First-principles data

Sc2GeCl2 (R-3m) by G₀W₀@HSE06 with spin-orbit coupling -> E_inv (G0W0, negative for inverted bands) 1.21 eV, G0W0 class margin 1.21 eV
Al8SbAs7 (F-43m) by G₀W₀@HSE06 with spin-orbit coupling -> E_inv (G0W0, negative for inverted bands) 1.96 eV, G0W0 class margin 1.96 eV
Y2GeI2 (R-3m) by G₀W₀@HSE06 with spin-orbit coupling -> E_inv (G0W0, negative for inverted bands) 1.25 eV, G0W0 class margin 1.25 eV
Mo-Al compound Mo3Al8 (C2/m) by G₀W₀@HSE06 with spin-orbit coupling -> E_inv (G0W0, negative for inverted bands) 0.26 eV, G0W0 class margin 0.26 eV